formula	space group	theory	calculated Eg [eV]
ilmenite-type CuVO3	R-3	DD-r2SCANH with spin-orbit coupling	0.98